First-principles data

Compound, Space group, Case, Method, Result
monoclinic Pb2YNbO6, C2/m, +2.4% biaxial strain in the (001) plane, DFT-LDA, mean atomic volume 14.2 Å³ per atom
orthorhombic GaSc2N3, Amm2, on the lattice of GaAl2N3, r2SCAN meta-GGA, me* 0.56 mₑ